KNiSnO4 [P2, No. 3] | r2SCAN | formation energy -1.58 eV per atom
Rb2Pt4AgTl3 [P-4m2, No. 115] | r2SCAN | formation energy -0.10 eV per atom
LuAlO3 [P63/mmc, No. 194] | r2SCAN | formation energy -3.53 eV per atom
Ti6Al7 [R-3m, No. 166] | r2SCAN | formation energy -0.41 eV per atom